Simulation summary

Q: What does GW (G0W0 from PBE) give for orthorhombic CaI2 (Pnnm, No. 58)?
A: The computed band gap is 5.5 eV.
In the lab, CaI2 (P-3m1) shows a band gap of 6.0 eV.

Q: What does HSE06@PBE give for cubic ZrO2 (pressurized to 7.5 GPa)?
A: The computed band gap is 5.4 eV.
Measurements on ZrO2 (cubic, Fm-3m) at ambient pressure find a band gap of 5.7 eV.

Q: What does PBE+D3 give for rhombohedral PbSi4C5 (R3m, No. 160) (biaxially strained by +2.4% in the (0001) plane)?
A: The computed band gap is 0.5 eV.

Q: What does HSEsol give for InAgOTe (P3m1)?
A: The computed band gap is 0.0 eV.